Simulation summary

formula	symmetry	system	method	remark	result
cubic MoZn7	Fm-3m, cubic	point defect Ag_{Zn} (next to 12 Zn), substitution level 1/28	PBE	-	electronic density of states near the Fermi level (within about 0.4 eV) 0.259 states/eV per atom
monoclinic Mg5Zn3S6SeTe	Cm, monoclinic	-	PBE	-	computed band gap Eg 1.4 eV
orthorhombic OsB2	Pmmn	Mo substituting for Os, 1 in 8	r²SCAN	-	electronic density of states near the Fermi level (within about 0.4 eV) 0.182 states/eV per atom
monoclinic ordered Na0.5Li1.5S3	Cm, monoclinic	-	PBEsol	-	ΔHf -0.7 eV per atom
rhombohedral InGa2Al2Sb5 (11-20)	R3m, rhombohedral	film thickness 6.7 Å	LDA	-	ionization potential 4.9 eV
GeBi2Te4	R-3m	sheet, 1 layer	rVV10	-	ionization potential 5.4 eV
Rb2NaAgTi2O6	C2	-	PBEsol	-	average bond length from Na to its 5 closest atoms 2.345 Å; average bond length from Ag to its 5 closest atoms 2.378 Å
Zr4Se4Te3S	-	ultrathin sheet	PBE	doubtful: the cell and its end members may not have kept one structure	enthalpy of mixing from the two-dimensional end members ZrSeTe and ZrSeS of the same structure type 2.758 meV per atom